With GGA-PBEsol, we obtain for the (100) surface of YNi2B2C (space group I4/mmm) (3.5 Å film) a surface energy of 2.36 J/m2. Calculations on the (10-11) surface plane of Te-I (thickness t = 8.4 Å) with PW91 yield a surface energy of 0.32 J/m2. With GGA-PBEsol, we obtain for the (311) surface of Rh (space group Fm-3m) (3.4 Å film) a surface energy of 2.77 J/m2. Calculations on the (010) surface plane of hafnium molybdenum arsenide (HfMoAs<sub>4</sub>) (space group Cm, no. 8) (thickness t = 8.4 Å) with PET-MAD-S 1.6 (machine-learned potential) yield a surface energy of 1.56 J/m2. Calculations on the (110) surface of MnCoSn2 (space group Fm-3m) (4.4 Å film) with MACE-MPA-0 (machine-learned potential) (remark: not the ground state) yield a surface energy of 0.46 J/m2. With PET-MAD-S 1.6 (machine-learned potential), we obtain for the (100) surface plane of intermetallic IrRh<sub>2</sub>Sn (space group I4/mmm, no. 139) (thickness t = 7.9 Å) a surface energy of 1.87 J/m2. Calculations on the (010) surface plane of lithium carbide (LiC) (space group Immm, no. 71) (thickness t = 4.8 Å) with PET-MAD-S 1.6 (machine-learned potential) yield a surface energy of 0.88 J/m2. Calculations on the (010) surface of InAl3N4 (space group Cm) (8.0 Å film) with GGA-PBEsol yield a surface energy of 1.96 J/m2.